First-principles data

* Tl3AsSe3 (R3m): r2SCAN+rVV10 Tl RMS displacement per axis at 0 K 0.049 angstrom, As RMS displacement per axis at 0 K 0.047 angstrom, Se RMS displacement per axis at 0 K 0.054 angstrom
* Cu2ZnGeSe2S2 (Fmm2): DFT-r2SCAN Cu RMS displacement per axis at 0 K 0.052 angstrom, Zn RMS displacement per axis at 0 K 0.049 angstrom, Ge RMS displacement per axis at 0 K 0.041 angstrom, Se RMS displacement per axis at 0 K 0.042 angstrom, S RMS displacement per axis at 0 K 0.050 angstrom
* MgBeS2 (magnesium beryllium sulfide) (Cm, monoclinic): DFT-r2SCAN Mg RMS displacement per axis at 0 K 0.058 angstrom, Be RMS displacement per axis at 0 K 0.070 angstrom, S RMS displacement per axis at 0 K 0.050 angstrom
* wurtz-stannite AgCd2GaSe4 (Pmn21): r2SCAN+rVV10 Ag RMS displacement per axis at 0 K 0.056 angstrom, Cd RMS displacement per axis at 0 K 0.048 angstrom, Ga RMS displacement per axis at 0 K 0.045 angstrom, Se RMS displacement per axis at 0 K 0.046 angstrom